| formula | case | method | remark | Fermi contact hyperfine coupling a_iso of ¹⁷O [MHz] | ¹⁷O anisotropic hfi parameter (A∥ − a)/2 [MHz] |
|---|---|---|---|---|---|
| monoclinic hafnium oxide | Ti_{Hf}-Sr_{Hf} associate, charge -1, spin 1/2, about C1 symmetry, nucleus: O with 1 O at 2.12 Å and 3 Hf at 2.13 to 2.20 Å, with the most spin | r2SCAN on HSE06 geometries | this charge is never the stable one; in a test radical the isotropic part was over 25% off the all-electron value | -101 | -91.1 |
| theta-alumina | point defect Si_{Al}, charge 0, spin 1/2, on the Al site with 4 O at a mean 1.77 Å, about C1 symmetry, nucleus: O with 1 Si at 1.75 Å and 3 Al at 1.99 to 2.07 Å, 1.75 Å from the atom with the most spin | r2SCAN on HSE06 geometries | this charge is never the stable one; in a test radical the isotropic part was over 25% off the all-electron value | -117 | -9.64 |